Computed values

Calculations on La4Pt2Pd2As3P (Cm) (ordered Imm2 structure) with DFT-PBEsol yield a calculated electronic band gap of 0.00 eV.

Calculations on Zn2GePbP4 (I-4) with hybrid DFT (HSE06) yield a calculated electronic band gap of 1.09 eV.

Calculations on cubic Fe3O4 (ε_[110] = +1%, uniaxial) with hybrid DFT (HSE06) yield a calculated electronic band gap of 0.00 eV.

With DFT-PBEsol, we obtain for LaY2B6 (R-3m) (under biaxial strain of +3% in the (0001) plane, other dimensions fixed) a calculated electronic band gap of 0.00 eV.

With r²SCAN-L, we obtain for W4Ir2PtAg (Pmm2) (-1% biaxial strain in the (001) plane) a calculated electronic band gap of 0.00 eV.

With hybrid DFT (HSE06), we obtain for La3RhSe2 (I4/mmm) a calculated electronic band gap of 0.00 eV.

Calculations on KTlCdHfS4 (I222) with TPSSh yield a calculated electronic band gap of 3.50 eV.

With hybrid DFT (HSE06), we obtain for MgNa2SnS4 (P-42m) a calculated electronic band gap of 2.72 eV.